Q: What does PBEsol ΔSCF on r2SCAN+rVV10 geometries give for a surface Zr atom (bonded to 6 O, and to N of the adsorbate; 1.4 Å below the adsorbate-free surface's top heavy atom; one of 2 alike) beside intact adsorbed Hf(NEtMe)4 on surface-hydroxylated m-ZrO<sub>2</sub>(-111) (4.5 OH_br/nm²) (at a coverage of 0.75/nm²) (remark: its lab check passed, but had no case like this; at best metastable, as a reacted form is lower; a bond of the surface opens; less sure for a transition metal in a compound)?
A: The binding energy offset of the zirconium 3d5/2 photoemission peak from the substrate's own peak is -0.02 eV.